Compound	Space group	Case	Functional	Remark	Work function [eV]
Ti₃FeRh₂(110) surface	P4/mmm, no. 123	8.2 Å thin film	r2SCAN	-	4.35
Cu₂InSe₂S(010) surface	Cc, no. 9	17.6 Å thin film	r2SCAN+SOC	-	5.59
Ge₂SeTe	-	bromine atom occupying a selenium lattice site in a sheet, +0.75% in-plane biaxial strain, 25% Br doping	r2SCAN	doubtful	3.43
Zr3Co2PdAl3	P-62m	(10-10) surface, 18.0 Å film	HSE06	-	3.80
V5Cr4Zn	P4/mmm	(101) surface, 5.7 Å film	HSE06	-	3.79
MnAu₃(100) surface	I4/mmm, no. 139	6.0 Å thin film	LDA	-	4.89
ZrCu₂Zn(110) surface	Fm3̄m, no. 225	8.7 Å thin film	r2SCAN	-	3.93
ScHfAu4	-	(010) film, about 9 Å thick ({100} on the underlying tetragonal axes)	GAM	-	3.96